DFT results

- InGaAlSb3 [P2]: DFT-PBEsol calculated largest E$_{g}$ near the Fermi energy 0.232 eV, calculated energy gap between occupied and unoccupied states 0.232 eV
- InB$_{3}$N$_{4}$ [P3m1, trigonal], (11$\bar{2}$0) surface plane, 6.9 Å film: HSE12s (remark: doubtful: this k-mesh is coarse for a metal) electron affinity χ 4.20 eV
- Hf$_{5}$Co$_{4}$Zn [P4/mmm, tetragonal], (1 1 0) surface plane, 6.7 Å film: DFT-PBEsol near-Fermi-level density of states (DOS, window half-width ≈ 0.2 eV) 0.683 states/eV per atom, highest spin moment of any atom 0.000 μ_B
- Mg$_{3}$SeTe$_{2}$ [Cc, monoclinic]: DFT-r2SCAN average electron effective mass 0.20 m0
- wolframite-type InVO4 [P2/c], Ge substituting for In, 1 in 4: GAM net magnetic moment of the simulation cell (spin only) 1.001 μ_B, highest spin moment of any atom 1.025 μ_B
- CoPtPdNi [I-4m2]: SOGGA (remark: doubtful: it includes the strain energy of another functional's geometry) E$_{f}$ -0.02 eV/atom
- Mg$_{8}$SiGe$_{3}$ [Pm$\bar{3}$m, cubic], neutral native germanium interstitial, 24-atom cell: DFT-PBEsol (remark: doubtful: the moment doesn't fit the electron count, so bands are partly filled on this k-mesh) calculated energy gap between occupied and unoccupied states 0.000 eV
- ScRuNiSi$_{2}$ [I$\bar{4}$m2, tetragonal], neutral ruthenium vacancy, 25-atom cell, from the pure elements: r2SCAN+rVV10 formation enthalpy 1.68 eV
- Fe$_{6}$MnCo$_{2}$ [R$\bar{3}$, rhombohedral]: MS0 (remark: doubtful: it includes the strain energy of another functional's geometry) mixing enthalpy with respect to P$\bar{3}$m1 Fe$_{2}$Co and P$\bar{3}$m1 Fe$_{2}$Mn 8.837 meV/atom
- HfMn2Pt9 [P4/mmm], Ag substituting for Pt (site 4 of 4), 2.78% Ag: DFT-r2SCAN unit-cell parameter a 3.953 Å, c 11.81 Å, ⟨d⟩ from the doped site to its 12 NNs 2.818 Å, relative change in mean atomic volume 0.278 %
- hexagonal lanthanum sesquioxide, titanium substituting for lanthanum, 1 in 18: r2SCAN+rVV10 (remark: doubtful: the run may have ended in a false, metastable or unconverged electronic or spin state) calculated largest E$_{g}$ near the Fermi energy 3.764 eV, calculated energy gap between occupied and unoccupied states 0.000 eV; vs experiment: undoped La2O3 (P-3m1): band gap 6.0 eV (approximate)
- Ni$_{9}$Al$_{2}$Ga [P4/mmm, tetragonal]: PET-OMat-S (machine-learned potential) volume per atom 11.3 Å³/atom
- MgHfN$_{2}$ [R$\bar{3}$m, rhombohedral], (10$\bar{1}$0) surface plane, 3.7 Å film: DFT-PBEsol nearest-neighbor distance averaged over all atoms 2.029 Å, distance between the top and bottom atomic planes of the slab 3.379 Å, closest atom–atom distance 1.998 Å
- TaMo2WS8 [Imm2]: r2SCAN+D3(BJ) volume per atom 18.2 Å³/atom
- cesium tetrabromogallate [Pnma, orthorhombic], (1 0 0) surface plane, 18.2 Å film: PET-MAD-S 1.6 (machine-learned potential) E$_{surf}$ 0.11 J m⁻²
- Zr4As3 [I-43d]: DFT-PBEsol near-Fermi-level density of states (DOS, window half-width ≈ 0.4 eV) 0.620 states/eV per atom
- VNiGe [Pnma], (010) surface, 7.2 Å film: DFT-r2SCAN (remark: doubtful) nearest-neighbor distance averaged over all atoms 2.386 Å, distance between the top and bottom atomic planes of the slab 5.947 Å, closest atom–atom distance 2.280 Å
- Mg$_{3}$ZnO$_{4}$ [R3m, rhombohedral], nitrogen substituting for oxygen (site 1 of 8), 4.17% N: DFT-PBEsol net magnetic moment of the simulation cell (spin only) 1 μ_B, highest spin moment of any atom 0.339 μ_B
- BaSn$_{3}$ [P6$_{3}$/mmc, hexagonal]: DFT-r2SCAN (remark: doubtful) near-Fermi-level density of states (DOS, window half-width ≈ 0.2 eV) 0.388 states/eV per atom
- MnPtCu2 [P4/mmm], Co substituting for Pt, 1 in 8: DFT-r2SCAN unit-cell parameter a 3.734 Å, c 3.761 Å, ⟨d⟩ from the doped site to its 12 NNs 2.604 Å, relative change in mean atomic volume -1.210 %
- U$_{2}$RuC$_{2}$ [I4/mmm, tetragonal]: DFT-r2SCAN near-Fermi-level density of states (DOS, window half-width ≈ 0.4 eV) 0.932 states/eV per atom, degree of spin polarisation around E$_{F}$ 61.79 %, highest spin moment of any atom 0.889 μ_B
- Au$_{8}$ZnAl$_{2}$ [P$\bar{1}$, triclinic]: DFT-r2SCAN volume per atom 17.1 Å³/atom
- WMoSe2Te2 [Cm]: evGW0@PBEsol calculated smallest direct gap 1.321 eV
- melilite-type Be$_{2}$Y$_{2}$SiO$_{7}$, (1 0 0) surface plane, 10.9 Å film: r2SCAN+D3(BJ) E$_{surf}$ 1.66 J m⁻²